clean Cu(111) surface, surface Cu atom (bonded to 9 Cu, and to C of the adsorbate; level with the adsorbate-free surface's top heavy atom; one of 5 alike) beside the adsorbed product of the step CCTBA → CO* + C11H10Co2O5* (CCTBA dissociates at its Co-C bond), 1.14 nm⁻² coverage / RPBE ΔSCF on r2SCAN+rVV10 geometries (remark: its lab check passed, but had no case like this; the product may have lower forms) / core-level Cu 2p3/2 binding energy (from the Fermi level, calibrated to one measured line) 933.06 eV / core-level Cu 2p3/2 binding-energy shift (relative to the substrate's own line) 0.25 eV